Calculated properties

Calculations on ordered Hg0.25Zn0.75Se0.75S0.25 [Cm] with r2SCAN+rVV10 yield a net spin moment of 0.00 μB per atom.